HSE06 on r2SCAN geometries gives an O atom (bonded to 1 In, 1 Ga and 1 Zn; 3.40 Å from the defect) at an O vacancy (charge 0; the missing O was bonded to 1 Ga and 2 Zn; nearest metals Ga at 1.4 Å, Zn at 1.8 Å, Zn at 1.9 Å, Ga at 2.9 Å and Ga at 3.0 Å) in a-InGaZnO<sub>4</sub> (cooling rate 3 K/ps) (remark: such values missed their lab check; a learned potential made the glass) an electric quadrupole coupling constant C_Q of the O-17 nucleus of -4.94 MHz.
LAK on r2SCAN geometries predicts that an O atom (bonded to 2 In and 2 Zn; to 2 In and 1 Zn without the defect; 3.14 Å from the defect) at interstitial H (charge -1; as a hydroxyl; nearest metals In at 2.6 Å, In at 2.6 Å, Zn at 2.7 Å, In at 2.8 Å and In at 2.8 Å) in amorphous In-Ga-Zn-O (In:Ga:Zn = 4:1:1) (remark: such values missed their lab check; a learned potential made the glass; metals trap two of the electrons, and in HSE06 such forms are almost never as stable as charge +1) has an electric quadrupole coupling constant C_Q of the O-17 nucleus of 2.95 MHz.
LAK on r2SCAN geometries predicts that an O atom (bonded to 1 In and 3 Zn; 2.09 Å from the defect) at interstitial H (charge -1; as H on metal; nearest metals Ga at 1.5 Å, In at 2.3 Å, Zn at 2.5 Å, Zn at 2.5 Å and Zn at 3.1 Å) in amorphous In-Ga-Zn-O (In:Ga:Zn = 1:1:4) (remark: such values missed their lab check; a learned potential made the glass; usually not the lowest form at this charge; includes a lasting rearrangement of the glass; the sign means little, as η is near 1) has an electric quadrupole coupling constant C_Q of the O-17 nucleus of 2.33 MHz.
DFT (r2SCAN) predicts that an O atom (bonded to 1 In, 1 Ga and 1 Zn; 2.71 Å from the defect) at interstitial H (charge -1; as H on metal; nearest metals Ga at 1.6 Å, In at 2.5 Å, Zn at 3.3 Å, Zn at 3.3 Å and In at 3.3 Å) in amorphous In-Ga-Zn oxide (In:Ga:Zn = 2:2:1) (remark: such values missed their lab check; a learned potential made the glass; usually not the lowest form at this charge) has an electric quadrupole coupling constant C_Q of the O-17 nucleus of 5.08 MHz and an asymmetry parameter of the nuclear quadrupole interaction of 0.57.
r2SCAN with semicore states predicts that an O atom (bonded to 3 Ga at 1.84 to 1.89 Å) in amorphous Ga<sub>2</sub>O<sub>3</sub> (a-Ga<sub>2</sub>O<sub>3</sub>) (defect-free, quenched sample 1) (remark: such values missed their lab check; a learned potential made the glass) has an electric quadrupole coupling constant C_Q of the O-17 nucleus of 5.75 MHz.
HSE06 on r2SCAN geometries predicts that an O atom (bonded to 1 In and 3 Zn; 3.51 Å from the defect) (the higher in coupling of 2 such) at an O vacancy (charge +2; the missing O was bonded to 2 In and 2 Zn; nearest metals Zn at 1.8 Å, Zn at 2.4 Å, In at 2.6 Å, Zn at 2.6 Å and In at 2.7 Å) in amorphous In-Zn oxide (In:Zn = 1:3) (remark: such values missed their lab check; a learned potential made the glass) has an electric quadrupole coupling constant C_Q of the O-17 nucleus of -2.13 MHz.
HSE06 on r2SCAN geometries predicts that an O atom (bonded to 2 Ga and 2 Zn; 3.37 Å from the defect) at interstitial H (charge -1; as a hydroxyl; nearest metals Ga at 2.4 Å, Zn at 2.5 Å, Zn at 2.5 Å, Zn at 2.6 Å and Zn at 3.0 Å) in amorphous GaZnO_x (Ga/Zn = 1/2) (remark: such values missed their lab check; a learned potential made the glass; it may ionize in a larger cell; metals trap two of the electrons, and in HSE06 such forms are almost never as stable as charge +1) has an electric quadrupole coupling constant C_Q of the O-17 nucleus of -3.03 MHz.
DFT (r2SCAN) gives an O atom (bonded to 3 In; 2.51 Å from the defect) (the higher in coupling of 2 such) at an O vacancy holding two H (charge 0; as two H on metals; the missing O was bonded to 3 In; nearest metals In at 1.7 Å, In at 2.3 Å, In at 2.3 Å, In at 3.1 Å and In at 3.6 Å) in amorphous In-Ga-Zn-O (In:Ga:Zn = 10:1:1) (remark: such values missed their lab check; a learned potential made the glass) an electric quadrupole coupling constant C_Q of the O-17 nucleus of 4.80 MHz and an asymmetry parameter of the nuclear quadrupole interaction of 0.20.
DFT (r2SCAN) gives an O atom (bonded to 1 Ga and 3 Zn at 1.89 to 2.07 Å) in amorphous In-Ga-Zn-O (In:Ga:Zn = 1:3:2) (defect-free, quenched sample 4) (remark: such values missed their lab check; a learned potential made the glass) an electric quadrupole coupling constant C_Q of the O-17 nucleus of -2.03 MHz and an asymmetry parameter of the nuclear quadrupole interaction of 0.69.
DFT (r2SCAN) predicts that an O atom (neighbours Ga at 1.81 Å (which has 5 O), In at 2.06 Å (5 O), In at 2.10 Å (5 O); 2.47 Å from the defect) at interstitial H (charge -1; as H on metal; nearest metals Ga at 1.7 Å, In at 2.0 Å, Ga at 3.3 Å, In at 3.3 Å and In at 3.4 Å) in amorphous InGaO_x (In/Ga = 1/1) (remark: such values missed their lab check; a learned potential made the glass; usually not the lowest form at this charge; the sign means little, as η is near 1) has an electric quadrupole coupling constant C_Q of the O-17 nucleus of -4.90 MHz and an asymmetry parameter of the nuclear quadrupole interaction of 1.
LAK on r2SCAN geometries predicts that an O atom (bonded to 1 In and 3 Zn; 3.73 Å from the defect) at interstitial H (charge +1; as a hydroxyl; nearest metals Zn at 2.3 Å, Zn at 2.4 Å, Zn at 2.4 Å, Zn at 2.5 Å and Zn at 2.9 Å) in amorphous InZnO_x (In/Zn = 1/5) (remark: such values missed their lab check; a learned potential made the glass; includes a lasting rearrangement of the glass) has an electric quadrupole coupling constant C_Q of the O-17 nucleus of -2.09 MHz.
HSE06 on r2SCAN geometries gives an O atom (bonded to 3 In and 1 Ga; 3.43 Å from the defect) at interstitial H (charge +1; as a hydroxyl; nearest metals Ga at 2.5 Å, Ga at 2.6 Å, Ga at 2.6 Å, In at 2.8 Å and In at 2.9 Å) in amorphous InGaO_x (In/Ga = 2/1) (remark: such values missed their lab check; a learned potential made the glass) an electric quadrupole coupling constant C_Q of the O-17 nucleus of 1.26 MHz.